Calculated properties

At the r2SCAN+U+rVV10 level, the copper(I) vanadate(213) surface (I-42m, No. 121) (remark: perhaps lowered by a distortion) shows a specific surface energy of 0.81 J/m².

At the r2SCAN level, the Ti7Mn8Sn5(110) surface (P4/m, No. 83) shows a specific surface energy of 1.74 J/m².

At the r2SCAN+rVV10 level, the TiGeO3(0001) surface (R-3, No. 148) shows a specific surface energy of 0.14 J/m².

At the r2SCAN level, the (210) facet of allabogdanite (diiron phosphide) (Pnma, No. 62) shows a specific surface energy of 1.61 J/m².

At the r2SCAN level, the Hf3GeC2(010) surface (Cmcm, No. 63) shows a specific surface energy of 0.53 J/m².

At the r2SCAN level, the strontium iodide(210) surface (Pbca, No. 61) shows a specific surface energy of 0.20 J/m².

At the r2SCAN level, the MoB2O6(100) surface (P1, No. 1) (remark: may be polar) shows a specific surface energy of 0.44 J/m².

According to r2SCAN, the (112) surface of Ca2TiReO6 (P21/c) has a specific surface energy of 1.46 J/m².

At the r2SCAN level, the Fe6Si2B(20-21) surface (P-62m, No. 189) shows a specific surface energy of 2.26 J/m².

According to r2SCAN, the germanium diiodide(110) surface (Fd-3m, No. 227) has a specific surface energy of 0.09 J/m².

According to r2SCAN+rVV10, the K2CuP(100) surface (Cmcm, No. 63) has a specific surface energy of 0.38 J/m².

At the PBEsol level, the (321) surface of La2CuIn (Fm-3m) shows a specific surface energy of 0.87 J/m².

According to r2SCAN, the (11-1) surface of MoMn4C2 (P21) has a specific surface energy of 2.11 J/m².

According to r2SCAN, the MnCo2B(104) surface (Amm2, No. 38) has a specific surface energy of 2.17 J/m².

At the r2SCAN+rVV10 level, the NbFe2(100) surface (Fd-3m, No. 227) shows a specific surface energy of 3.10 J/m².

According to r2SCAN, the (01-12) surface of PaSc3OsPt3Sb4 (R3m) has a specific surface energy of 1.24 J/m².

According to r2SCAN, the Pd15P2(10-11) surface (R-3, No. 148) has a specific surface energy of 1.55 J/m².

At the PBEsol level, the calcium nickel nitride(101) surface (P4_2/mmc, No. 131) (without spin polarization) shows a specific surface energy of 1.47 J/m².

According to r2SCAN, the (10-12) surface of WRe2C2 (P63/mmc) has a specific surface energy of 3.84 J/m².

At the r2SCAN+rVV10 level, the CuFeSi2N4(001) surface (Pc, No. 7) (remark: may be polar) shows a specific surface energy of 2.44 J/m².

At the r2SCAN level, the tetragonal diiron boride(111) surface (I4/mcm, No. 140) shows a specific surface energy of 2.84 J/m².

At the r2SCAN level, the SiCO4(100) surface (I-4, No. 82) shows a specific surface energy of 1.03 J/m².

At the r2SCAN+D4 level, the Li2AgBi(301) surface (Pnma, No. 62) shows a specific surface energy of 0.59 J/m².

According to r2SCAN+rVV10, the (12-30) surface of In13P11S3 (P3) has a specific surface energy of 0.71 J/m².

At the r2SCAN level, the (001) surface of YCuZrS4 (Imma) shows a specific surface energy of 0.65 J/m².

According to r2SCAN, the ZrTiMn4(10-14) surface (R3m, No. 160) has a specific surface energy of 2.05 J/m².

According to r2SCAN, the (101) surface of BiSbCl8 (Pnma) has a specific surface energy of 0.02 J/m².

According to r2SCAN, the (01-12) surface of La13Gd3O23 (P3m1) has a specific surface energy of 0.83 J/m².

At the r2SCAN level, the (211) surface of Co4H (Pm-3m) shows a specific surface energy of 2.24 J/m².

According to r2SCAN+rVV10, the PbBiFeMoO6F(010) surface (Cc, No. 9) (remark: perhaps lowered by a distortion) has a specific surface energy of 0.55 J/m².

According to r2SCAN, the GdRuO4(001) surface (P-1, No. 2) has a specific surface energy of 1.13 J/m².

At the r2SCAN level, the lithium oxide(10-11) surface (P6_3/mmc, No. 194) (remark: perhaps lowered by a distortion) shows a specific surface energy of 0.21 J/m².